{"compound": "orthorhombic Ga2Hf3Ta", "space_group": "Fmm2", "method": "r2SCAN", "Im ε_inter at ħω = 3 eV": 16, "Im ε_inter at ħω = 5 eV": 8.2}